GGA-PBEsol predicts that L12 Fe₃Au has an electronic density of states near the Fermi level (within about 0.2 eV) of 0.933 states/eV per atom, a spin polarisation in the vicinity of the Fermi level of -66.38 %, a Voigt–Reuss–Hill shear modulus of 79.74 GPa, a VRH Young's modulus of 211.5 GPa, an elastic stiffness coefficient c11 of 259.0 GPa and an elastic stiffness coefficient c12 of 174.7 GPa.
GGA-PBEsol predicts that HfCoNiSi₂ (space group I-4m2) (-1% [110] uniaxial strain) has an electronic density of states near the Fermi level (within about 0.2 eV) of 0.733 states/eV per atom, an elastic strain energy of 0.827 meV/atom and a uniaxial normal stress (compression negative) of -1.997 GPa.
GGA-PBEsol predicts that Si₂GeSn (space group R3m) (+1% [0001] uniaxial strain, lateral dimensions fixed) has an electronic density of states near the Fermi level (within about 0.2 eV) of 0.064 states/eV per atom.
GGA-PBEsol predicts that NaZnP (space group P6₃mc) (at the lattice parameters of NaSnP) has an electronic density of states near the Fermi level (within about 0.2 eV) of 0.139 states/eV per atom.
GGA-PBEsol predicts that GeBiGaSe₄ (space group I-4m2) has an electronic density of states near the Fermi level (within about 0.2 eV) of 0.162 states/eV per atom.
revPBE gives ZrGeSb (space group P4/nmm) (+4.5% shear strain between [100] and [001]) an electronic density of states near the Fermi level (within about 0.2 eV) of 0.348 states/eV per atom.
GGA-PBE gives La₂NiZrO₆ (space group P4/mmm) an electronic density of states near the Fermi level (within about 0.2 eV) of 0.176 states/eV per atom, a spin polarisation in the vicinity of the Fermi level of 12.78 % and a highest spin moment of any atom of 0.505 Bohr magnetons.
GGA-PBEsol predicts that AgBiSe₂ (space group P4/mmm) has an electronic density of states near the Fermi level (within about 0.2 eV) of 0.261 states/eV per atom.
LDA predicts that TiNbAl₆ (space group C2/m) has an electronic density of states near the Fermi level (within about 0.2 eV) of 0.330 states/eV per atom.
LDA gives RuNiGaAl (space group P4mm) (-1% biaxial strain in the (001) plane) an electronic density of states near the Fermi level (within about 0.2 eV) of 0.345 states/eV per atom, an average v_F of 5.422 10⁵ m/s, an elastic strain energy of 2.778 meV/atom and an average of the two in-plane principal stresses (tension taken as positive) of -3.410 GPa.
LDA gives SbNbBi₂I₂ (space group P-6m2) an electronic density of states near the Fermi level (within about 0.2 eV) of 0.724 states/eV per atom.
GGA-PBE predicts that IrPtGeSi (space group Pm) (+2.4% biaxial strain in the (001) plane) has an electronic density of states near the Fermi level (within about 0.2 eV) of 0.170 states/eV per atom, an elastic strain energy of 15.95 meV/atom and an average of the two in-plane principal stresses (tension taken as positive) of 6.580 GPa.
GGA-PBEsol gives YGa₃N₄ (space group Pmmm) (at the lattice parameters of YSc₃N₄) (remark: doubtful) an electronic density of states near the Fermi level (within about 0.2 eV) of 0.100 states/eV per atom.
LDA gives V₂S₅ (space group I4/mmm) an electronic density of states near the Fermi level (within about 0.2 eV) of 0.680 states/eV per atom.
LDA gives TiCrC₂ (space group P4/mmm) (remark: not the ground state) an electronic density of states near the Fermi level (within about 0.2 eV) of 0.618 states/eV per atom, an average v_F of 3.644 10⁵ m/s and a highest spin moment of any atom of 0.000 Bohr magnetons.
GGA-PBEsol gives Mg₂ScTa (space group Pmm2) (under biaxial strain of +1.6% in the (001) plane) an electronic density of states near the Fermi level (within about 0.2 eV) of 0.918 states/eV per atom, an elastic strain energy of 2.872 meV/atom and an average of the two in-plane principal stresses (tension taken as positive) of 1.759 GPa.